Calculated properties

Compound & Space group & System & Functional & μ_e (AMSET, 300 K, second-best axis) [cm²/(V s)] & Ratio of POP to total scattering rate for electrons in the pristine crystal at T = 300 K [%] & AMSET-calculated mobility at 300 K for an electron concentration of 10¹⁹ cm⁻³ [cm²/(V s)] & AMSET n-type conductivity at 300 K for n = 10¹⁹ cm⁻³ [S/cm] & Peak n-type ZT at 300 K with an assumed lattice thermal conductivity & Conduction-band deformation potential [eV] \\
\hline
TlIn(BO3)2 & R-3 & temperature: 300, carriers: electrons, doping: 19 & r²SCAN & 40 & 96 & 48 & 77 & 0.09 & 9.2 \\